cubic zinc telluride, Al_i | DFT-HSE06 (remark: the guest may have taken a host atom's site; this charge state isn't settled) | nearest-neighbour distance d_NN of Al (neighbour: Te), charge +2 2.63 angstrom | nearest-neighbour distance d_NN of Al (neighbour: Zn), charge +1 2.49 angstrom